DFT results

compound	space group	system	method	remark	result
Ni3Si	Pm-3m	+3.6% biaxial strain in the (111) plane	r²SCAN	-	mean Fermi velocity ⟨vF⟩ 1.693 10⁵ m/s
HfZrN2	P-6m2	+1.6% biaxial strain in the (0001) plane, other dimensions held	LDA	doubtful	mean Fermi velocity ⟨vF⟩ 4.726 10⁵ m/s
tantalum nitride	P63/mmc, #194	at the lattice parameters of MoN	LDA	doubtful	mean Fermi velocity ⟨vF⟩ 4.947 10⁵ m/s
CoFeNiPt	Pmmm, #47	-	LDA	doubtful	mean Fermi velocity ⟨vF⟩ 3.346 10⁵ m/s
AgCuSn2	P4mm	-	rev-vdW-DF2	doubtful	mean Fermi velocity ⟨vF⟩ 8.762 10⁵ m/s
WC-type vanadium nitride	P-6m2, #187	-	GGA-PBE	-	mean Fermi velocity ⟨vF⟩ 2.505 10⁵ m/s
CrB-type calcium monosilicide	Cmcm, #63	at 4 GPa	GGA-PBEsol	doubtful	mean Fermi velocity ⟨vF⟩ 3.406 10⁵ m/s
HfN	P63/mmc	-	SCAN	doubtful	mean Fermi velocity ⟨vF⟩ 5.103 10⁵ m/s
Bi2GaTl	P3m1, #156	at the lattice parameters of InGaBi2	SCAN	doubtful	mean Fermi velocity ⟨vF⟩ 3.486 10⁵ m/s
CoRu3	Pmm2, #25	-	GGA-PBEsol	doubtful	mean Fermi velocity ⟨vF⟩ 3.643 10⁵ m/s
AuCu3-type In3Sc	Pm-3m, #221	-	AM05	doubtful	mean Fermi velocity ⟨vF⟩ 5.918 10⁵ m/s
GdPd3	Pm-3m, #221	-0.8% biaxial strain parallel to (110)	r²SCAN	-	mean Fermi velocity ⟨vF⟩ 5.746 10⁵ m/s; maximum local spin moment 6.820 μ_B